{"compound": "shorted BaTiO3 FeCAP (P4mm phase, (001) orientation) with RuO2-terminated SrRuO3(001) on both sides", "system": "17 cation layers, BaO-terminated, -2% biaxial strain, cubic perovskite SrRuO3 strained to match the film, abrupt interfaces, single domain, layers numbered from the interface the polarization points away from", "method": "r²SCAN+rVV10", "remark": "not checked against measurements", "electronic density of states D(EF) in cation layer 7 [per eV per cation]": 4.7e-08, "electronic density of states D(EF) in cation layer 8 [per eV per cation]": 1.1e-07, "electronic density of states D(EF) in cation layer 9 [per eV per cation]": 6.1e-09, "electronic density of states D(EF) in cation layer 10 [per eV per cation]": 1.5e-06, "electronic density of states D(EF) in cation layer 11 [per eV per cation]": 9.3e-08, "electronic density of states D(EF) in cation layer 12 [per eV per cation]": 2.7e-05}
{"compound": "(001)-oriented polar orthorhombic Hf0.5Zr0.5O2 (space group Pca2_1) between short-circuited titanium-terminated TiN(111) electrodes", "system": "8 cation planes thick, ordered alloy, rock-salt TiN strained to fit the film, abrupt single-domain model, polarization counted from cubic fluorite, polarized from bottom to top, with one O vacancy between cation planes 7 and 8 from the bottom, on a site that is threefold in the bulk, one per 79 Å², neutral cell, planes counted from the interface that the polarization points away from", "method": "r²SCAN+rVV10", "remark": "not checked against measurements; the film became distorted at an interface", "electronic density of states D(EF) in cation layer 7 [per eV per cation]": 0.23, "electronic density of states D(EF) in cation layer 8 [per eV per cation]": 0.43}
{"compound": "short-circuited W(110)/Hf0.5Zr0.5O2(001)/W(110) capacitor with a polar Pca2_1 film", "system": "8 cation planes thick, ordered alloy, bcc W strained to fit the film, abrupt single-domain model, polarization counted from cubic fluorite, with 1/2 H added for each outermost cation at its top interface, polarized toward the top interface, planes counted from the interface that the polarization points away from", "method": "r²SCAN+rVV10", "remark": "not checked against measurements", "electronic density of states D(EF) in cation layer 7 [per eV per cation]": 0.0070, "electronic density of states D(EF) in cation layer 8 [per eV per cation]": 0.17}
{"compound": "short-circuited Mo(110)/Hf0.5Zr0.5O2(001)/Mo(110) capacitor with a polar Pca2_1 film", "system": "8 cation planes thick, ordered alloy, bcc Mo strained to fit the film, abrupt single-domain model, polarization counted from cubic fluorite, polarized from bottom to top, with one O vacancy between cation planes 5 and 6 from the bottom, on a site that is fourfold in the bulk, one per 79 Å², neutral cell, planes counted from the interface that the polarization points away from", "method": "r²SCAN+rVV10", "remark": "not checked against measurements", "electronic density of states D(EF) in cation layer 7 [per eV per cation]": 0.0085, "electronic density of states D(EF) in cation layer 8 [per eV per cation]": 0.16}